r2SCAN gives Pd2PtSb in P4/mmm a DOS(EF) of 0.79 per eV per atom.